Calculated properties

- Sr3PbH2 (Cmcm): HSE06 atomic volume 28 Å³ per atom
- GeGaPSe (P3m1): PET-OMat-S+D3(BJ) (machine-learned potential) polycrystalline shear modulus in the Voigt-Reuss-Hill approximation 31.80 GPa, E_VRH 75.26 GPa, second-order elastic constant C11 123.6 GPa, second-order elastic constant C12 20.55 GPa, second-order elastic constant C13 14.09 GPa, second-order elastic constant C33 48.30 GPa
- D022 InPd3, +2.4% shear strain between [100] and [001]: PBEsol DOS near EF (about ±0.2 eV) 0.441 states/eV per atom, ⟨vF⟩ 5.904 10⁵ m/s, strain energy per atom 2.530 meV per atom, shear component of the stress tensor 2.130 GPa
- Zr8Pt4Zn3Hg (Immm): r2SCAN-L calculated band gap 0.0 eV